When an In atom (with a share of the trapped electrons; neighbours O at 2.19, 2.20, 2.25, 2.33 and 2.50 Å; nearest metal In at 2.95 Å; 2.49 Å from the defect) at an O vacancy holding one H (charge -1; as H on metal; the missing O was bonded to 1 In, 1 Ga and 1 Zn; nearest metals In at 1.9 Å, Ga at 2.0 Å, Zn at 2.4 Å, In at 2.5 Å and Ga at 3.0 Å) in In-Ga-Zn oxide (amorphous, 3:2:1 metal atomic ratio) is calculated with r²SCAN ΔSCF (remark: not checked against measurements; a learned potential made the glass; it may ionize in a larger cell; metals trap two of the electrons, and in HSE06 such forms are almost never as stable as charge +1; includes a lasting rearrangement of the glass; without the cell's charged background, about 0.2 eV higher per unit of positive charge), the In 3d core-level binding energy shift relative to the In average in the defect-free film is -0.23 eV. We ran TASK on r²SCAN geometries on F_O-doped cubic SrTiO3 (Pm-3m) at 4.17% O-site occupancy (2.1×10^21 cm^-3) (regularly spaced neutral dopants, constrained to the pristine r2SCAN cell, no SO coupling) (remark: not checked against measurements; forms that distort the whole host were lower) and found that its ΔE_V on doping (host-core aligned) is -0.107 eV, its unfolded weight at the valence band edge E_v is 87 %, its F character of the VBM is 0.3 %, its ΔE_C on doping (host-core aligned) is 0.150 eV, its fraction of spectral weight preserved at the conduction band edge is 97 % and its F-projected weight of the conduction-band edge is 0.0 %. We ran DFT (PBEsol) on tungsten as a solute on the (111) face of cubic Ir [Fm-3m] (W substituting for a mid-terrace surface Ir atom on unreconstructed vicinal (332), close-packed B-type steps (triangular microfacet), terrace width 12.5 Å, one W per 8.1 Å of step) and found that its height h above the ideal (unrelaxed) terrace is -0.07 Å and its minimum W-Ir distance is 2.62 Å. We ran ωB97M-V/SMD//B3LYP-D4 with 12 explicit outer waters on the uptake of one H2O molecule by [Ca(C4H4O6)(H2O)5](aq) yielding [Ca(C4H4O6)(OH)(H2O)5]⁻(aq) plus H⁺(aq) (ligand, in any protonation state: L-tartrate) (remark: this method missed its lab check; the method's mean absolute error on like measurements is 1.6 log units) and found that its dissociation constant (pKa, 25 °C) is 14.0 and its ΔG°_rxn(25 °C) is 79.9 kJ/mol. We ran ωB97X-D3(BJ) on gaseous GaMe3(thf)⁺ (doublet, cation of: trimethyl(tetrahydrofuran)gallium) and found that its maximum Hirshfeld spin on an individual methyl ligand is 0.77 and its Hirshfeld spin population on the tetrahydrofuran ligand is 0.01. We ran RPBE on rescaled rev-vdW-DF2 geometries on a layer of atomic F on the Si-terminated tetragonal MoSi2(112) surface (9.7 F atoms/nm²) (remark: the same calculation in rev-vdW-DF2 missed its lab check on pure metals) and found that its reaction energy per F atom for HF(g) → F* + ½ H2(g), negative if exothermic is -0.93 eV. We ran hybrid DFT (HSE06) on the lanthanum–carbon complex (LaZr–CO) in monoclinic ZrO2 (charge 0, spin 1/2, on the O site with 4 Zr at a mean 2.21 Å, about C1 symmetry, nucleus: O with 4 Zr at 2.13 to 2.39 Å, 2.63 Å from the atom with the most spin) and found that its ¹⁷O hyperfine coupling (A_xx + A_yy + A_zz)/3 is -10.5 MHz, its A_dip(¹⁷O) (A∥ = A_iso + 2A_dip) is -3.88 MHz, its ¹⁷O NQCC is -1.31 MHz, its electric field gradient asymmetry parameter is 0.31, its net unpaired spin inside the atomic Voronoi polyhedron is 0.024 electrons and its atomic s spin population ρ_s (PAW sphere) is 0.001 electrons. When a single Co adatom on Rh(111) with a quarter monolayer of Cl is calculated with DFT (PBEsol) (remark: not checked against measurements; the added element's arrangement is assumed), the hopping diffusion barrier E_hop along the lowest-barrier direction is 0.358 eV. When the tin–phosphorus complex (SnIn–PIn) in ZB InP (charge +1, Cs symmetry, local vibrational mode: the 6th highest of 11, mostly of atoms other than the defect's P, in a phonon gap) is calculated with DFT (r2SCAN) (remark: its lab check passed, but had no case like this), the harmonic wavenumber ν̃ is 270 cm⁻¹. When a C atom (bonded to 3 H and Si; one of 3 alike) of intact adsorbed SiMe3(OH) on bare NiSi(010), in the setting Pnma, whose b is the shortest axis (coverage 0.89 per nm²) is calculated with r²SCAN ΔSCF on r²SCAN+rVV10 geometries (remark: not checked against measurements; the thin slab distorts; the surface is metastable, as it has a lower form; the hole is probably overscreened in this small cell), the core-level C 1s binding-energy shift (relative to C bonded to 3 H and Si in gaseous SiMe3(OH), after adding the adsorbate-free surface's work function) is -0.42 eV and the final-state (screening) part of the C 1s shift (relative to C bonded to 3 H and Si in gaseous SiMe3(OH), after adding the adsorbate-free surface's work function) is -1.86 eV. We ran r²SCAN-D4/SMD//B3LYP-D4 with no outer waters on the aqueous complexation reaction [Pt(C3H4N2)(H2O)3]2+ + C3H4N2 = [Pt(C3H4N2)2(H2O)2]2+ + H2O (ligand, in any protonation state: imidazole) (remark: the same calculation in ωB97M-V/SMD missed its lab check; the method's mean absolute error on like measurements is 10.1 log units) and found that its decadic logarithm of the complexation constant at 25 °C is 16.1. When an ordered monolayer of the carboxylic acid C12H24O3 (R-COOH → RCOO* + ½ H2, R = 11-hydroxyundecyl) on bare RuAl(110) (3.99 molecules per nm², 1 per cell) is calculated with optB88-vdW on rev-vdW-DF2 geometries (remark: not checked against measurements; r2SCAN+rVV10's magnetism here may be an artefact; noisy by about 0.05 eV), the work function of the unfunctionalized surface is 4.92 eV.